DFT results

revPBE run on In3Na5O4 (Pmm2), +1% uniaxial strain along [010], other dimensions held (remark: doubtful) finished: N(E) within ~0.4 eV of EF = 0.125 states/eV per atom
r2SCAN run on Hf2WTiO8 (Pm), -2.4% biaxial strain in the (001) plane finished: N(E) within ~0.4 eV of EF = 0.255 states/eV per atom, spin polarisation of the electronic states near the Fermi level = 62.31 %, largest atomic spin magnetic moment = 0.889 μ_B
PBE run on Na2ScTa2O8 (P4/mmm) finished: N(E) within ~0.4 eV of EF = 0.332 states/eV per atom
PBE run on Ti8Si5Ge3 (Cm, monoclinic), at 2 gigapascals finished: N(E) within ~0.4 eV of EF = 0.581 states/eV per atom
LDA run on tantalum tungsten molybdenum carbide TaW2Mo2C5 (P3m1, trigonal), ordered, space group P3m1, 20% unlike pairs finished: N(E) within ~0.4 eV of EF = 0.294 states/eV per atom
r2SCAN run on Fe-Ru compound FeRu (Pm-3m, cubic), +2% biaxial strain in (001), no Poisson relaxation finished: N(E) within ~0.4 eV of EF = 0.982 states/eV per atom, largest atomic spin magnetic moment = 3.012 μ_B
PBE+D3 run on GaB12C2 (R-3m), -2.4% uniaxial strain along [0001] (remark: doubtful: the average over energy may be far from the value at the Fermi level itself, and can even change the other way) finished: N(E) within ~0.4 eV of EF = 0.124 states/eV per atom
r2SCAN run on TaWMo2Si8 (Pmmm) finished: N(E) within ~0.4 eV of EF = 0.203 states/eV per atom